According to ωB97X-D3(BJ), the reactant complex of the gas-phase protolysis TaH2(CH3O)Cp2 + CH3OH → TaH(CH3O)2Cp2 + H2 (singlet) has a Ta-H distance (bond that the reaction breaks) of 1.76 Å, a Ta-H Mayer bond order (bond that the reaction breaks) of 0.93, a H-O distance (bond that the reaction breaks) of 0.99 Å, a H-O Mayer bond order (bond that the reaction breaks) of 0.90, a Ta-O distance (bond that the reaction forms) of 3.74 Å and a Ta-O Mayer bond order (bond that the reaction forms) of 0.06.